First-principles data

formula  space group  case  theory  calculated band gap [eV]
Al2WO6  P-31m  -1.2% biaxial strain in the (0001) plane  DD-r2SCANH  4.60
LaFClI  R3m  -1.5% biaxial strain in the (0001) plane  TPSSh  3.80